Calculated properties

With r²SCAN+rVV10 with HSE06 band edges, we obtain for As at the Se position in cinnabar-type HgSe (P3_221, no. 154) (in the growth that favours it most) (remark: further charges may be stable) a defect formation energy at the valence band maximum (q = +3) of 0.81 eV, a defect formation energy at the valence band maximum (q = +2) of 0.49 eV, a defect formation energy at the valence band maximum (q = +1) of 0.32 eV, a defect formation energy at the valence band maximum (q = 0) of 0.86 eV and a defect formation energy at the valence band maximum (q = -1) of 1.28 eV. Calculations on Ca2PdPtZn (011) (Imm2, no. 44) (top layer Zn, then Pt) with r2SCAN yield an electron work function of 3.75 eV. With r2SCAN, we obtain for ErMg2 Laves phase (0001) (top layer a half-occupied layer of Er, then Mg and, on the other side, top layer a half-occupied layer of Er, then 3 Mg) a γ_avg of 1.12 J/m² and a half the trace of the mean surface stress tensor (tensile positive) of 0.5 N/m. With r2SCAN, we obtain for a Ge–Zr defect pair (Ge_La–Zr_La) in hexagonal La2O3 (P-3m1, no. 164) (remark: Ge_La–Zr_La(0) has rearranged away from the named sites; the host may rearrange around Ge_La–Zr_La(0)) a metastable ε(+/0) − E_v of 1.91 eV and a metastable acceptor ionization energy (0/-) of 3.82 eV.